Relaxed structures from a DFT study of these cases:
- a Ga dangling bond (backed by three N) with added OH near the interface of SiO2 on GaN(1-100)
- a Ga dangling bond (backed by three N) near the interface of SiO2 on GaN(1-100)

They can include metastable forms and reference structures, such as a clean host or a free molecule. Learned potentials proposed many of the starting structures, and made any amorphous part.

A periodic cell (Ga80H4N80O71Si35, charge +1, net moment 1 μB), relaxed in r2SCAN:
270
Lattice="12.7344 0 0 0 10.3688 0 -0.7418 0.9081 25.2844" pbc="T T T"
N 10.898 4.707 0.411
Ga 10.911 2.733 0.587
N 4.58 4.846 0.623
Ga 10.945 7.941 0.648
Ga 1.397 8.045 0.608
N 10.857 9.892 0.645
N 1.469 10.035 0.6
Ga 1.409 2.798 0.679
N 7.719 4.614 0.696
N 1.401 4.75 0.665
Ga 7.741 8.025 0.731
Ga 4.597 2.887 0.794
Ga 4.547 8.067 0.805
N 4.626 10.018 0.828
Ga 7.737 2.702 0.937
N 7.701 9.985 0.903
Ga 12.527 0.241 1.491
Ga 9.346 5.358 1.54
Ga 12.487 5.425 1.466
N 12.515 2.19 1.57
Ga 2.972 5.481 1.59
N 9.349 7.31 1.623
N 12.553 7.376 1.59
Ga 9.357 0.216 1.72
Ga 2.988 0.286 1.69
N 2.987 2.236 1.679
N 9.409 2.157 1.722
Ga 6.174 5.423 1.651
N 2.924 7.422 1.676
N 6.163 7.371 1.685
Ga 6.147 0.273 1.836
N 6.118 2.209 1.828
N 12.507 4.786 3.346
Ga 12.513 2.824 3.409
N 2.973 4.811 3.432
N 9.35 4.775 3.416
Ga 12.535 8.008 3.422
N 12.53 9.972 3.372
Ga 9.373 2.822 3.518
Ga 2.969 2.856 3.498
N 6.154 4.802 3.493
Ga 2.941 8.026 3.501
Ga 6.157 8.002 3.528
Ga 9.353 7.973 3.469
N 9.351 9.928 3.523
N 2.968 9.983 3.499
Ga 6.151 2.853 3.604
N 6.15 9.949 3.609
Ga 1.353 5.428 4.335
Ga 10.949 5.416 4.342
Ga 10.966 0.225 4.373
Ga 1.354 0.251 4.366
N 1.359 2.205 4.376
N 7.777 2.186 4.446
N 10.964 2.18 4.408
Ga 4.547 5.441 4.398
Ga 7.771 5.42 4.388
N 1.356 7.38 4.413
N 4.54 7.387 4.423
N 7.764 7.365 4.417
N 10.958 7.367 4.384
Ga 4.54 0.249 4.455
Ga 7.771 0.229 4.451
N 4.539 2.202 4.455
Ga 1.362 2.836 6.213
Ga 10.939 2.829 6.232
N 1.363 4.79 6.189
N 4.558 4.794 6.238
N 7.761 4.782 6.231
N 10.937 4.784 6.197
Ga 1.369 8.016 6.246
Ga 10.954 8.006 6.23
N 1.366 9.972 6.21
N 10.946 9.959 6.217
Ga 4.552 2.841 6.271
Ga 7.765 2.829 6.27
Ga 4.545 8.015 6.266
Ga 7.757 8.007 6.257
N 4.545 9.965 6.272
N 7.755 9.958 6.274
N 2.949 2.193 7.145
Ga 2.949 5.43 7.135
Ga 6.164 5.423 7.149
Ga 12.518 5.424 7.143
Ga -0.211 10.606 7.143
N 6.161 2.192 7.165
N 9.357 2.189 7.181
N 12.519 2.189 7.153
Ga 9.357 5.417 7.151
N -0.202 7.376 7.199
N 2.95 7.383 7.199
N 6.147 7.374 7.164
N 9.365 7.368 7.151
Ga 2.947 10.609 7.154
Ga 6.148 10.604 7.161
Ga 9.36 10.603 7.151
Ga -0.231 2.837 8.977
Ga 2.957 2.837 8.964
Ga 6.164 2.835 8.992
Ga 9.34 2.83 9.02
N -0.222 4.79 8.989
N 2.952 4.792 8.97
N 6.168 4.787 8.992
N 9.352 4.778 8.996
Ga 6.142 8.007 9.002
Ga 9.369 8.009 8.982
N -0.221 9.958 8.976
N 2.95 9.966 8.988
N 6.138 9.958 8.987
N 9.345 9.964 8.981
Ga -0.186 8.008 9.054
Ga 2.949 8.018 9.054
N 1.365 2.176 9.86
N 4.559 2.177 9.869
N 10.931 2.196 9.942
Ga 4.556 5.434 9.874
Ga 7.767 5.397 9.937
Ga 1.368 5.452 9.908
N 7.764 7.349 9.852
N 10.949 7.36 9.948
Ga 1.359 10.585 9.897
Ga 4.548 10.588 9.9
Ga 7.735 10.618 9.872
Ga 10.933 10.606 9.9
N 7.738 2.203 9.952
Ga 10.928 5.406 9.951
N 4.545 7.386 9.975
N 1.394 7.396 10.08
Ga 1.36 2.875 11.635
Ga 7.776 8.02 11.636
Ga 4.559 2.843 11.664
N 1.362 4.83 11.722
N 4.558 4.792 11.679
N 1.346 9.924 11.719
N 4.513 9.949 11.745
N 10.93 9.946 11.708
N 7.715 9.966 11.668
Ga 7.715 2.821 11.816
Ga 10.935 2.842 11.782
N 7.785 4.762 11.799
N 10.91 4.789 11.805
Ga 4.571 8 11.84
Ga 10.951 7.997 11.771
Ga 1.41 8.003 12.027
N 2.943 2.22 12.532
N -0.165 2.141 12.622
N 9.336 2.133 12.65
N 6.251 7.317 12.591
N 9.318 7.406 12.645
Ga 2.929 10.648 12.591
Ga 9.319 10.568 12.601
N 6.086 2.12 12.722
Ga 2.986 5.415 12.657
Ga 6.146 5.36 12.658
Ga -0.231 10.543 12.685
Ga 6.142 10.532 12.67
Ga -0.217 5.371 12.758
Ga 9.342 5.426 12.815
N -0.247 7.328 12.918
N 3.102 7.365 13.093
H 9.363 2.412 13.633
Si 2.896 2.876 14.174
O 5.98 4.379 14.184
O 2.899 4.457 14.169
Si 6.368 7.934 14.242
O 6.093 9.509 14.179
O 9.146 9.746 14.191
O 2.371 9.949 14.188
Si 0.034 2.758 14.255
Si 5.756 2.808 14.334
O -0.161 4.342 14.26
Si 9.205 8.151 14.259
O -0.387 9.641 14.264
Si 12.112 8.079 14.523
O 9.486 5.008 14.585
O 1.516 2.289 14.793
O 4.261 2.311 14.814
O 5.2 7.023 14.899
Si 3.642 7.507 14.884
O 7.817 7.56 14.884
O 10.581 7.7 14.951
H 2.286 10.509 14.971
O 11.651 1.934 15.072
O 6.66 2.113 15.44
O 3.87 8.916 15.724
O 0.165 7.44 15.768
O 2.821 6.516 15.851
Si 9.367 4.706 16.164
O 7.908 4.108 16.483
Si 11.387 2.308 16.623
O 10.408 3.56 16.633
Si 7.293 2.672 16.816
O 8.295 1.463 17.109
O 9.589 5.885 17.246
O 0.071 2.731 17.26
Si 3.949 9.174 17.337
O 10.814 1.046 17.448
Si 0.086 7.63 17.391
Si 2.778 6.447 17.489
O 0.385 9.208 17.604
O 2.794 10.289 17.597
O 1.24 6.636 17.952
O 3.653 7.719 17.992
O 6.338 2.914 18.076
O 3.409 5.113 18.139
O 5.303 9.667 18.079
Si 9.379 1.072 18.203
O 11.461 7.316 18.18
Si 1.456 10.019 18.487
Si 10.107 6.548 18.622
Si 0.449 2.538 18.821
O 9.039 10.019 18.807
O 0.871 1.009 19.08
O 1.635 3.524 19.158
O 8.925 7.51 19.152
O 9.395 2.233 19.336
O 4.151 2.802 19.317
Si 3.122 4.037 19.33
Si 5.736 2.571 19.525
O 11.934 2.946 19.736
O 1.876 9.045 19.676
Si 5.649 9.872 19.679
O 6.046 1.047 19.921
O 10.443 5.606 19.924
Si 8.565 8.904 19.859
O 6.958 9.002 20.102
Si 10.591 2.395 20.422
O 4.332 9.562 20.589
O 6.349 3.479 20.724
O 3.223 4.661 20.807
O 3.286 7.224 20.879
Si 2.926 8.778 20.852
O 10.908 0.912 20.953
O 8.178 5.343 21.161
O 5.515 5.909 21.232
O 9.442 9.094 21.224
Si 9.777 5.085 21.317
O 10.096 3.502 21.484
Si 6.693 4.831 21.535
Si 3.911 5.911 21.516
O 12.07 8.98 21.776
Si 10.73 9.912 21.791
O 2.067 9.132 22.161
O 10.358 5.771 22.704
Si 0.587 9.28 22.798
O 3.511 5.818 23.096
O 0.321 10.869 23.117
O 6.689 4.698 23.163
O 10.541 10.426 23.309
O 2.637 0.893 23.844
O 8.218 11.032 23.827
O 8.275 6.623 23.946
O 5.436 11.07 23.889
Si 9.884 6.473 24.094
O 5.647 6.857 24.148
Si 6.904 5.867 24.249
O 0.548 8.419 24.163
Si 9.754 1.035 24.281
Si 1.101 1.29 24.257
O 10.091 2.601 24.361
O 0.792 2.854 24.363
Si 4.05 6.642 24.363
O 10.447 7.933 24.368
Si 6.868 1.175 24.538
Si 4.037 1.306 24.497
O 4.091 2.901 24.541
O 3.48 8.12 24.519
H 7.078 8.729 24.49
O 6.97 2.747 24.657
H 0.689 6 24.983

A periodic cell (Ga80H4N80O71Si35, charge +2), relaxed in r2SCAN:
270
Lattice="12.7344 0 0 0 10.3688 0 -0.7418 0.9081 25.2844" pbc="T T T"
N 10.899 4.706 0.41
Ga 10.913 2.733 0.58
N 4.583 4.848 0.625
Ga 10.95 7.942 0.642
Ga 1.397 8.047 0.603
N 10.86 9.892 0.646
N 1.47 10.036 0.601
Ga 1.41 2.801 0.674
N 7.72 4.615 0.697
N 1.402 4.753 0.662
Ga 7.74 8.028 0.742
Ga 4.595 2.891 0.79
Ga 4.544 8.071 0.803
N 4.627 10.019 0.83
Ga 7.737 2.705 0.933
N 7.702 9.982 0.907
Ga 12.53 0.242 1.485
Ga 9.348 5.356 1.532
Ga 12.488 5.426 1.458
N 12.516 2.192 1.568
Ga 6.175 5.423 1.646
Ga 2.973 5.484 1.585
N 9.352 7.31 1.621
N 12.554 7.378 1.59
Ga 9.361 0.218 1.714
Ga 2.988 0.289 1.686
N 2.988 2.239 1.678
N 9.411 2.158 1.721
N 2.924 7.425 1.677
N 6.164 7.373 1.686
Ga 6.147 0.276 1.833
N 6.119 2.21 1.828
N 12.507 4.79 3.344
Ga 12.513 2.829 3.404
N 2.972 4.816 3.431
N 9.35 4.779 3.415
Ga 12.534 8.013 3.417
N 12.53 9.976 3.371
Ga 9.371 2.828 3.514
Ga 2.967 2.862 3.494
N 6.154 4.806 3.494
Ga 2.938 8.031 3.499
Ga 6.154 8.008 3.529
Ga 9.352 7.979 3.467
N 9.351 9.932 3.523
N 2.968 9.988 3.499
Ga 6.15 2.859 3.603
N 6.151 9.953 3.611
Ga 1.352 5.433 4.331
Ga 10.95 5.421 4.337
Ga 7.772 0.236 4.448
Ga 10.968 0.231 4.368
Ga 1.353 0.257 4.362
N 1.358 2.211 4.374
N 7.777 2.191 4.444
N 10.964 2.185 4.405
Ga 4.545 5.446 4.395
Ga 7.771 5.424 4.385
N 1.354 7.384 4.411
N 4.539 7.392 4.422
N 7.764 7.37 4.414
N 10.958 7.371 4.381
Ga 4.538 0.256 4.452
N 4.539 2.207 4.453
Ga 1.359 2.843 6.21
Ga 10.935 2.837 6.23
N 1.36 4.797 6.187
N 4.555 4.8 6.237
N 7.759 4.789 6.229
N 10.934 4.79 6.195
Ga 1.365 8.024 6.244
Ga 10.95 8.013 6.227
N 1.364 9.979 6.207
N 10.943 9.966 6.214
Ga 4.548 2.849 6.27
Ga 7.761 2.837 6.269
Ga 4.541 8.022 6.265
Ga 7.753 8.013 6.256
N 4.543 9.971 6.271
N 7.753 9.963 6.274
N 2.945 2.2 7.141
N 12.516 2.196 7.149
Ga 2.945 5.437 7.134
Ga 6.161 5.43 7.149
Ga 12.515 5.431 7.142
N 9.362 7.375 7.147
Ga 9.359 10.612 7.149
Ga 12.522 10.613 7.141
N 6.158 2.198 7.162
N 9.354 2.196 7.177
Ga 9.355 5.423 7.151
N -0.205 7.382 7.195
N 2.946 7.389 7.194
N 6.144 7.38 7.16
Ga 2.943 10.616 7.153
Ga 6.145 10.613 7.16
Ga -0.236 2.844 8.977
Ga 2.952 2.843 8.965
Ga 6.159 2.842 8.993
Ga 9.335 2.837 9.021
N -0.227 4.796 8.986
N 2.947 4.797 8.967
N 6.164 4.793 8.988
N 9.348 4.785 8.993
Ga 6.137 8.013 9.003
Ga 9.366 8.015 8.982
N -0.227 9.964 8.97
N 2.946 9.972 8.983
N 6.135 9.964 8.985
N 9.341 9.97 8.978
Ga -0.19 8.015 9.053
Ga 2.943 8.025 9.053
N 7.76 7.355 9.847
N 1.36 2.182 9.856
N 4.554 2.183 9.865
N 7.734 2.209 9.949
N 10.927 2.201 9.939
Ga 4.552 5.44 9.876
Ga 7.763 5.403 9.94
Ga 1.364 5.458 9.911
N 10.945 7.366 9.945
Ga 1.355 10.589 9.9
Ga 4.541 10.595 9.904
Ga 7.732 10.626 9.874
Ga 10.931 10.614 9.903
Ga 10.924 5.413 9.954
N 4.54 7.391 9.969
N 1.389 7.401 10.073
Ga 1.355 2.877 11.639
Ga 7.771 8.025 11.636
Ga 4.552 2.846 11.668
N 1.357 4.833 11.719
N 4.553 4.795 11.675
N 1.338 9.93 11.71
N 4.507 9.955 11.74
N 7.711 9.971 11.666
N 10.926 9.952 11.706
Ga 7.708 2.826 11.821
Ga 10.932 2.846 11.787
N 7.78 4.766 11.796
N 10.905 4.793 11.801
Ga 4.562 8.007 11.842
Ga 10.949 8.004 11.775
Ga 1.407 8.013 12.035
N 2.937 2.223 12.53
N -0.171 2.147 12.621
N 9.33 2.137 12.649
N 6.245 7.321 12.582
N 9.311 7.407 12.64
Ga 2.919 10.648 12.608
Ga 9.318 10.572 12.608
N 6.081 2.123 12.72
Ga 2.982 5.423 12.66
Ga 6.139 5.365 12.663
Ga -0.225 10.549 12.696
Ga 6.135 10.537 12.672
Ga -0.22 5.379 12.761
Ga 9.338 5.429 12.821
N -0.254 7.333 12.916
N 3.094 7.37 13.084
H 9.357 2.418 13.633
Si 2.888 2.882 14.177
O 5.977 4.379 14.181
O 2.901 4.464 14.166
Si 6.358 7.934 14.239
O 6.086 9.51 14.172
O 9.131 9.743 14.189
O 2.34 9.948 14.175
Si 0.025 2.766 14.26
Si 5.751 2.809 14.338
O -0.175 4.351 14.257
Si 9.194 8.148 14.261
O 12.295 9.645 14.258
Si 12.096 8.08 14.528
O 9.479 4.996 14.582
O 1.506 2.308 14.793
O 4.254 2.311 14.809
O 5.186 7.019 14.878
Si 3.633 7.523 14.892
O 7.805 7.554 14.878
O 10.567 7.686 14.949
H 2.456 10.423 15.005
O 11.64 1.94 15.069
O 6.654 2.11 15.44
O 3.888 8.917 15.74
O 0.156 7.449 15.768
O 2.81 6.528 15.85
Si 9.363 4.7 16.167
O 7.903 4.101 16.479
Si 11.383 2.305 16.626
O 10.405 3.558 16.637
Si 7.29 2.664 16.819
O 8.293 1.454 17.105
O 9.581 5.886 17.241
O 0.069 2.725 17.259
O 10.81 1.04 17.446
Si 0.08 7.632 17.395
Si 3.953 9.166 17.354
Si 2.769 6.446 17.49
O 0.384 9.208 17.61
O 2.798 10.284 17.605
O 1.231 6.633 17.95
O 3.647 7.711 18.003
O 6.341 2.909 18.081
O 3.4 5.107 18.131
O 5.307 9.659 18.095
Si 9.374 1.064 18.202
O 11.451 7.318 18.177
Si 1.457 10.019 18.491
Si 10.1 6.546 18.619
Si 0.446 2.537 18.821
O 9.036 10.011 18.808
O 0.871 1.009 19.084
O 1.629 3.525 19.164
O 8.916 7.502 19.155
O 9.389 2.223 19.336
O 4.148 2.798 19.314
Si 3.118 4.033 19.326
Si 5.732 2.568 19.527
O 11.928 2.942 19.732
O 1.873 9.047 19.684
Si 5.651 9.87 19.692
O 6.044 1.046 19.933
O 10.439 5.6 19.919
Si 8.562 8.898 19.861
O 6.958 9.001 20.119
Si 10.587 2.391 20.419
O 4.333 9.56 20.603
O 6.342 3.48 20.728
O 3.228 4.658 20.803
O 3.279 7.222 20.889
Si 2.926 8.778 20.855
O 10.906 0.912 20.961
O 8.176 5.343 21.166
O 5.517 5.915 21.239
O 9.443 9.085 21.226
Si 9.775 5.079 21.31
O 10.092 3.497 21.483
Si 6.691 4.831 21.533
Si 3.912 5.909 21.511
O 12.071 8.974 21.778
Si 10.73 9.906 21.787
O 2.071 9.133 22.17
O 10.355 5.766 22.703
Si 0.588 9.277 22.794
O 3.519 5.812 23.098
O 0.318 10.865 23.121
O 6.688 4.701 23.167
O 10.542 10.412 23.312
O 2.638 0.895 23.846
O 8.219 11.021 23.831
O 5.438 11.063 23.893
O 8.277 6.636 23.957
Si 9.886 6.471 24.086
Si 6.906 5.873 24.246
O 5.652 6.87 24.16
O 0.549 8.416 24.164
Si 9.758 1.028 24.275
Si 1.102 1.291 24.252
O 10.093 2.595 24.362
O 0.793 2.854 24.363
Si 4.053 6.644 24.358
O 10.459 7.926 24.372
Si 6.869 1.171 24.536
Si 4.04 1.305 24.494
O 4.102 2.899 24.543
O 3.478 8.12 24.521
H 7.094 8.72 24.498
O 6.977 2.743 24.657
H 0.692 6 24.979

A periodic cell (Ga80H4N80O71Si35, charge +2, net moment 2 μB), relaxed in r2SCAN:
270
Lattice="12.7344 0 0 0 10.3688 0 -0.7418 0.9081 25.2844" pbc="T T T"
N 10.893 4.704 0.411
Ga 10.909 2.727 0.58
N 4.586 4.852 0.611
Ga 10.96 7.942 0.648
Ga 1.396 8.041 0.597
N 10.855 9.887 0.643
N 1.465 10.03 0.597
Ga 1.405 2.795 0.673
N 7.718 4.615 0.695
N 1.4 4.748 0.66
Ga 4.592 2.888 0.781
Ga 7.736 8.035 0.824
Ga 4.532 8.075 0.812
N 4.62 10.019 0.829
Ga 7.735 2.701 0.925
N 7.693 9.976 0.901
Ga 12.529 0.238 1.492
Ga 9.348 5.34 1.543
Ga 12.489 5.419 1.467
N 12.511 2.187 1.565
Ga 2.97 5.477 1.586
N 9.352 7.302 1.622
N 12.556 7.371 1.591
Ga 9.364 0.218 1.72
Ga 2.979 0.287 1.69
N 2.986 2.237 1.673
N 9.403 2.155 1.718
Ga 6.169 5.41 1.655
N 2.919 7.418 1.676
N 6.156 7.366 1.69
Ga 6.132 0.278 1.839
N 6.117 2.21 1.821
N 12.506 4.781 3.345
Ga 12.512 2.819 3.407
N 2.973 4.807 3.427
N 9.349 4.771 3.417
Ga 12.538 8.005 3.423
N 12.528 9.968 3.372
Ga 9.371 2.816 3.518
Ga 2.967 2.853 3.495
N 6.152 4.798 3.494
Ga 2.935 8.023 3.502
Ga 6.148 8.004 3.549
Ga 9.355 7.977 3.491
N 9.348 9.926 3.521
N 2.965 9.979 3.497
Ga 6.15 2.848 3.604
N 6.148 9.947 3.609
Ga 1.353 5.422 4.336
Ga 10.951 5.408 4.344
Ga 1.352 0.247 4.37
Ga 10.968 0.222 4.377
N 1.358 2.201 4.374
N 7.774 2.183 4.445
N 10.962 2.175 4.406
Ga 4.542 5.434 4.4
Ga 7.769 5.413 4.391
N 1.354 7.374 4.415
N 4.535 7.381 4.425
N 7.762 7.361 4.416
N 10.959 7.361 4.383
Ga 4.532 0.247 4.459
Ga 7.768 0.229 4.454
N 4.538 2.198 4.453
Ga 1.361 2.829 6.214
Ga 10.939 2.822 6.234
N 1.363 4.784 6.189
N 4.557 4.788 6.238
N 7.76 4.778 6.231
N 10.936 4.778 6.197
Ga 1.368 8.011 6.25
Ga 10.954 8.002 6.236
N 1.366 9.966 6.214
N 10.947 9.954 6.219
Ga 4.551 2.835 6.272
Ga 7.765 2.824 6.272
Ga 4.542 8.011 6.272
Ga 7.756 8.003 6.265
N 4.543 9.959 6.275
N 7.754 9.952 6.275
N 2.948 2.187 7.147
Ga 2.947 5.423 7.136
Ga 12.518 5.416 7.144
N 6.16 2.186 7.166
N 9.355 2.183 7.181
N 12.518 2.183 7.155
Ga 6.162 5.416 7.152
Ga 9.357 5.41 7.154
N -0.202 7.369 7.202
N 2.948 7.376 7.204
N 6.146 7.368 7.166
N 9.364 7.362 7.154
Ga -0.209 10.599 7.151
Ga 2.945 10.603 7.161
Ga 6.146 10.6 7.164
Ga 9.361 10.598 7.154
Ga -0.231 2.828 8.979
Ga 2.958 2.829 8.967
Ga 6.165 2.828 8.995
Ga 9.34 2.823 9.022
N -0.221 4.783 8.99
N 2.952 4.785 8.973
N 6.168 4.78 8.994
N 9.352 4.772 8.998
Ga 6.144 8 9.007
Ga 9.367 8.002 8.988
N -0.214 9.952 8.989
N 2.952 9.959 8.999
N 6.139 9.951 8.991
N 9.346 9.958 8.984
Ga -0.188 8.002 9.056
Ga 2.951 8.011 9.059
N 1.366 2.168 9.865
N 4.56 2.169 9.874
N 10.931 2.189 9.944
Ga 1.367 5.443 9.908
Ga 4.556 5.425 9.875
Ga 7.767 5.39 9.94
N 7.762 7.343 9.861
Ga 1.364 10.578 9.91
Ga 4.552 10.582 9.905
Ga 7.736 10.612 9.875
Ga 10.933 10.6 9.903
N 7.738 2.197 9.956
Ga 10.929 5.399 9.953
N 4.548 7.378 9.98
N 10.949 7.353 9.951
N 1.395 7.39 10.084
Ga 1.358 2.867 11.637
Ga 7.774 8.013 11.647
Ga 4.565 2.836 11.668
N 1.36 4.822 11.723
N 4.558 4.784 11.681
N 10.931 9.937 11.713
N 7.714 9.96 11.672
Ga 7.716 2.818 11.82
Ga 10.932 2.84 11.781
N 7.786 4.758 11.805
N 10.912 4.785 11.807
Ga 4.58 7.989 11.841
Ga 10.949 7.988 11.774
N 1.362 9.917 11.758
N 4.521 9.939 11.759
Ga 1.402 7.984 12.02
N 2.945 2.206 12.537
N -0.168 2.135 12.621
N 6.248 7.311 12.614
Ga 2.948 10.643 12.586
Ga 9.316 10.566 12.602
N 6.088 2.12 12.732
N 9.336 2.13 12.651
Ga 2.983 5.393 12.652
Ga 6.148 5.352 12.663
N 9.318 7.405 12.653
Ga -0.245 10.542 12.683
Ga 6.153 10.533 12.681
Ga -0.218 5.361 12.765
Ga 9.345 5.425 12.817
N -0.244 7.321 12.923
N 3.104 7.351 13.091
H 9.365 2.404 13.636
Si 2.894 2.862 14.18
O 2.884 4.442 14.17
O 5.953 4.383 14.191
O 6.096 9.515 14.193
O 9.148 9.752 14.193
Si 0.032 2.745 14.255
Si 5.751 2.807 14.345
O -0.141 4.33 14.264
Si 6.376 7.942 14.261
Si 9.212 8.157 14.265
O -0.308 9.638 14.271
O 2.408 9.947 14.271
Si 12.132 8.079 14.528
O 9.517 5.028 14.585
O 1.515 2.248 14.787
O 4.257 2.297 14.82
Si 3.629 7.472 14.852
O 7.826 7.566 14.897
O 5.201 7.057 14.951
O 10.597 7.728 14.953
H 2.127 10.559 14.978
O 11.648 1.927 15.073
O 6.65 2.12 15.457
O 3.807 8.95 15.637
O 2.808 6.505 15.833
O 0.173 7.437 15.777
Si 9.381 4.717 16.162
O 7.917 4.121 16.453
Si 11.392 2.315 16.624
O 10.417 3.569 16.632
Si 7.301 2.694 16.82
O 8.3 1.482 17.113
O 9.595 5.891 17.248
O 0.082 2.736 17.25
Si 3.923 9.222 17.287
Si 0.082 7.639 17.399
O 10.821 1.056 17.452
Si 2.782 6.462 17.474
O 2.747 10.312 17.517
O 0.353 9.226 17.602
O 3.675 7.75 17.91
O 1.258 6.67 17.96
O 5.269 9.727 18.028
O 6.363 2.965 18.087
O 3.423 5.144 18.14
Si 9.383 1.08 18.202
O 11.467 7.31 18.193
Si 1.439 10.04 18.462
Si 10.108 6.547 18.629
Si 0.456 2.558 18.814
O 9.049 10.017 18.785
O 0.885 1.03 19.08
O 1.64 3.551 19.145
O 8.925 7.508 19.156
O 9.398 2.231 19.345
O 4.157 2.822 19.3
Si 3.129 4.058 19.324
Si 5.742 2.595 19.52
O 1.905 9.058 19.625
Si 5.643 9.898 19.635
O 11.938 2.957 19.727
Si 8.559 8.911 19.837
O 6.054 1.065 19.891
O 10.444 5.604 19.93
O 6.945 9.013 20.044
Si 10.602 2.397 20.421
O 4.334 9.586 20.556
O 6.337 3.483 20.745
O 3.236 4.678 20.802
O 3.304 7.242 20.85
Si 2.932 8.796 20.823
O 10.927 0.915 20.948
O 8.183 5.335 21.174
O 5.532 5.93 21.224
O 9.423 9.113 21.212
Si 9.782 5.079 21.321
O 10.11 3.499 21.49
Si 6.694 4.839 21.54
Si 3.928 5.934 21.498
O 12.06 8.973 21.77
Si 10.724 9.913 21.777
O 2.058 9.139 22.125
O 10.351 5.768 22.714
Si 0.584 9.277 22.782
O 3.543 5.848 23.084
O 0.315 10.864 23.111
O 6.678 4.723 23.175
O 10.532 10.422 23.299
O 2.631 0.884 23.842
O 8.206 10.994 23.837
O 5.429 11.049 23.892
O 8.273 6.664 23.959
Si 9.886 6.477 24.097
O 5.668 6.913 24.168
O 0.561 8.417 24.151
Si 9.747 1.023 24.277
Si 1.094 1.285 24.251
Si 6.907 5.891 24.255
O 10.065 2.592 24.358
O 0.788 2.849 24.358
Si 4.063 6.667 24.359
O 10.459 7.934 24.372
Si 6.858 1.167 24.53
Si 4.03 1.298 24.494
O 4.098 2.892 24.534
O 3.485 8.14 24.517
H 7.153 8.705 24.535
O 6.972 2.736 24.646
H 0.686 5.998 24.978
